{"compound": "bare r-TiO2(110) (rutile phase)", "system": "surface Ti atom (bonded to 5 O, and to O of the adsorbate; 1.0 Å below the adsorbate-free surface's top heavy atom) beside the adsorbed product of the step MeOH → OMe* + H* (MeOH dissociates at a bond to H), adsorbed at a surface density of 0.87 × 10¹⁴ per cm²", "method": "r²SCAN ΔSCF on r²SCAN+rVV10 geometries", "remark": "the product may have lower forms; less sure, as electrons probably drifted into a level that the hole pulls down; less sure for a transition metal in a compound", "core-level Ti 2p3/2 binding-energy shift (relative to the substrate's own line) [eV]": 0.07, "final-state (screening) part of the Ti 2p3/2 shift (relative to the substrate's own line) [eV]": 0.21}